Computed values

Compound; Symmetry; System; Theory; Surface energy [J m⁻²]
TiCu(1 0 0) surface; Pnma; slab thickness = 7.8 Å; PET-OMAD-S (machine-learned potential); 2.0